We ran harmonic transition-state theory on RPBE//rev-vdW-DF2 on the reaction cyclo[CCH2CHCHCHCHCH2CH]* → cyclo[CCCH2CHCHCHCHCH2]* + H* on Al/Cu-terminated θ-CuAl2(101) (remark: the surface itself rearranges) and found that its base-10 logarithm of the forward reaction rate constant in s⁻¹ at 200 °C is 3.8, its base-10 logarithm of the forward reaction rate constant in s⁻¹ at 300 °C is 5.7 and its base-10 logarithm of the forward reaction rate constant in s⁻¹ at 400 °C is 7.1. We ran ωB97M-V//r2SCAN+rVV10 on the ligand transfer F* + Al(CH3)2(OCH3) → OCH3* + AlF(CH3)2, which hands OCH3 to a top Li atom (originally bonded to 5 F) on LiF(100) (surface area of 1.18 nm² per cell) (remark: r2SCAN+rVV10 missed its lab check on barriers; a lower path may exist) and found that its energy barrier from the adsorbed state is 1.39 eV, its transition-state energy relative to the separated reactants is -0.10 eV, its barrier for the reverse step, starting from the adsorbed products is 0.83 eV and its overall barrier including desorption (largest rise from any state to a later one) is 1.90 eV. When antipolar orthorhombic (Pbca) HfO2 with Y on 6.25% of the cation sites and compensating vacancies on 1.56% of the O sites (clamped to the polar phase's (111) plane at +3% biaxial strain, in its own lowest orientation, one quasi-random Hf30Y2O63 cell) is calculated with DFT-LDA (remark: not checked against measurements), the minimum pseudocubic lattice parameter is 5.070 Å, the median of the three pseudocubic lattice parameters is 5.078 Å and the length of the longest pseudocubic cell edge is 5.234 Å. When S trapped at a vacancy of Ti in Ti2N (space group P42/mnm) (S next to 5 Ti and 4 N) is calculated with r2SCAN meta-GGA (remark: rough, from a coarse k-mesh), the relaxation volume ΔV_rel is 6.0 Å^3. We ran r2SCAN meta-GGA on interstitial O near the interface of amorphous SiO2 on amorphous InGaZnO4 (model 2) (4.0 Å into the amorphous InGaZnO4 from interface 2, bonded to 2 In + 1 Zn at charge +1, bonded to 2 In + 1 Zn at charge -2) (remark: one site in one model; shallow levels aren't counted; the defect moves or rebonds away from this site) and found that its preferred charge state for a Fermi level at the valence band top of amorphous InGaZnO4 is 1 e and its stable charge state with the Fermi level at the conduction band minimum of a-InGaZnO4 is -2 e. We ran RPBE//rev-vdW-DF2 on SiH4* → SiH3* + H* on Br-precovered, Si-terminated tetragonal WSi2(112) (6.4 Br/nm²) (in-plane cell area 1.24 nm²) (remark: the layer has a lower arrangement that the search missed; the surface itself rearranges) and found that its E_a,app (from the gas-phase reactant) is 1.58 eV. We ran r2SCAN ΔSCF on r2SCAN+rVV10 geometries on a Cl atom (in Cl3Nb; bonded to Nb; accepting an H bond from O; Cl-Nb 2.34 Å; one of 2 alike) of the adsorbed product of the step O-H* + O-NbCl4* → (O)2NbCl3* + HCl (earlier: NbCl5 binds at O-H and loses Cl as HCl) on amorphous SiO2 with 4.1 OH groups/nm² (adsorbate coverage of 0.69 per nm²) (remark: its lab check passed, but had no case like this; one small patch, and a learned potential made the glass; the surface is metastable, as it has a lower form; the product may have lower forms) and found that its Cl 2p3/2 binding energy (referenced to the vacuum level of the adsorbate-free surface, calibrated to one measured line) is 205.30 eV. When the splitting of surface-bound BF into adsorbed boron and fluorine atoms on Pt(111) is calculated with rev-vdW-DF2 (remark: not checked against measurements), the energy of reaction with all species adsorbed separately is 2.71 eV.